Simulation summary

HISS run on wurtzite AlN [P63mc], Ge on N's site, net spin 2 μB at charge +1 and 1 μB at charge 0 (remark: such values missed their lab check) finished: vertical luminescence energy for conduction-band electron capture, initial defect charge +1 = 3.01 eV, vertical photoionization energy for electron emission from charge state 0 = 4.69 eV, vertical photoluminescence energy for hole capture at charge 0 = 1.93 eV, vertical optical ionization energy, hole to the valence band, initial charge state +1 = 3.61 eV
DD-r2SCAN run on 4H-silicon carbide, Fe(i) defect, net spin 0 μB at charge +2 and 1 μB at charge +1, in a metastable form at charge +1 (remark: a lower electronic state was found; such values missed their lab check) finished: vertical luminescence energy for conduction-band electron capture, initial defect charge +2 = 1.78 eV, vertical photoionization energy for electron emission from charge state +1 = 2.63 eV, vertical photoluminescence energy for hole capture at charge +1 = 0.88 eV, vertical optical ionization energy, hole to the valence band, initial charge state +2 = 1.72 eV
DD-r2SCAN run on gallium nitride, N(Ga) defect, net spin 0 μB at charge +2 and 1 μB at charge +1, in a metastable form at charge +1 (remark: a lower electronic state was found; such values missed their lab check) finished: vertical luminescence energy for conduction-band electron capture, initial defect charge +2 = 1.56 eV, vertical photoionization energy for electron emission from charge state +1 = 3.35 eV, vertical photoluminescence energy for hole capture at charge +1 = 0.34 eV, vertical optical ionization energy, hole to the valence band, initial charge state +2 = 2.13 eV
HSE06 run on α-quartz silica [#154], Va(O)-Va(Si) pair, net spin 0 μB at charge +2 and 1 μB at charge +1, in a metastable form at charge +1 (remark: one charge is never the lowest (negative U); an unsure charge correction; such energies were too low in their lab check) finished: vertical luminescence energy for conduction-band electron capture, initial defect charge +2 = 1.56 eV, vertical photoionization energy for electron emission from charge state +1 = 6.28 eV, vertical photoluminescence energy for hole capture at charge +1 = 1.54 eV, vertical optical ionization energy, hole to the valence band, initial charge state +2 = 6.26 eV
DD-r2SCAN run on IGZO [#10], Va(Zn)-H(i) pair, with its cations ordered, net spin 1 μB at charge +2 and 0 μB at charge +1 (remark: such values missed their lab check) finished: vertical luminescence energy for conduction-band electron capture, initial defect charge +2 = 1.82 eV, vertical optical ionization energy, hole to the valence band, initial charge state +2 = 2.27 eV
HISS run on m-hafnium oxide, Re(Hf) defect, net spin 3 μB at charge 0 and 2 μB at charge -1 (remark: the host also self-traps holes; such values missed their lab check) finished: vertical photoluminescence energy for hole capture at charge -1 = 4.33 eV, vertical optical ionization energy, hole to the valence band, initial charge state 0 = 6.16 eV
HSE06 run on β-silicon nitride, Rh(Si) defect, net spin 0 μB at charge -3 and 1 μB at charge -4 (remark: one charge is never the lowest (negative U); the spin is unsure; an unsure charge correction; such energies were too low in their lab check) finished: vertical luminescence energy for conduction-band electron capture, initial defect charge -3 = 0.16 eV, vertical photoionization energy for electron emission from charge state -4 = 2.19 eV, vertical photoluminescence energy for hole capture at charge -4 = 3.58 eV, vertical optical ionization energy, hole to the valence band, initial charge state -3 = 5.61 eV
HISS run on alpha-alumina [#167], Cr(Al) defect, net spin 1 μB at charge +2 and 2 μB at charge +1 (remark: such values missed their lab check) finished: vertical luminescence energy for conduction-band electron capture, initial defect charge +2 = 7.79 eV, vertical optical ionization energy, hole to the valence band, initial charge state +2 = 1.65 eV
r2SCAN run on silicon, Sc(i) defect, net spin 1 μB at charge +2 and 2 μB at charge +1 (remark: the spin is unsure; such energies were too low in their lab check) finished: vertical luminescence energy for conduction-band electron capture, initial defect charge +2 = 0.46 eV, vertical photoionization energy for electron emission from charge state +1 = 0.56 eV, vertical photoluminescence energy for hole capture at charge +1 = 0.21 eV, vertical optical ionization energy, hole to the valence band, initial charge state +2 = 0.31 eV
HISS run on monoclinic gallium oxide, N(i) defect, net spin 2 μB at charge +1 and 1 μB at charge 0, in a metastable form at charge +1 (remark: the host also self-traps holes; such values missed their lab check) finished: vertical photoluminescence energy for hole capture at charge 0 = 1.19 eV, vertical optical ionization energy, hole to the valence band, initial charge state +1 = 4.36 eV
HSE06 run on sinoite (disilicon dinitride oxide), Al(Si) defect, net spin 2 μB at charge +1 and 1 μB at charge 0 (remark: such energies were too low in their lab check) finished: vertical luminescence energy for conduction-band electron capture, initial defect charge +1 = 5.63 eV, vertical optical ionization energy, hole to the valence band, initial charge state +1 = 0.96 eV
HSE06 run on monoclinic zirconia [#14], Ru(Zr) defect, net spin 2 μB at charge 0 and 1 μB at charge -1 (remark: the host also self-traps holes; such energies were too low in their lab check) finished: vertical photoluminescence energy for hole capture at charge -1 = 1.93 eV, vertical optical ionization energy, hole to the valence band, initial charge state 0 = 3.63 eV
r2SCAN run on germanium, Fe(Ge) defect, net spin 5 μB at charge -1 and 4 μB at charge -2 (remark: one charge would lose its carrier to a band; such energies were too low in their lab check) finished: vertical photoluminescence energy for hole capture at charge -2 = 0.45 eV
r2SCAN run on c-indium oxide, Cr(In) defect, on the In site with 6 O neighbours at a mean 2.18 Å, net spin 2 μB at charge +1 and 3 μB at charge 0, in a metastable form at charge +1 (remark: such energies were too low in their lab check) finished: vertical luminescence energy for conduction-band electron capture, initial defect charge +1 = 0.15 eV
HSE06 run on hexagonal lanthanum oxide, Va(O) defect, on the O site with 6 La neighbours at a mean 2.73 Å, net spin 0 μB at charge +2 and 1 μB at charge +1, in a metastable form at charge +2 (remark: the host also self-traps holes; such energies were too low in their lab check) finished: vertical photoluminescence energy for hole capture at charge +1 = 2.22 eV, vertical optical ionization energy, hole to the valence band, initial charge state +2 = 4.09 eV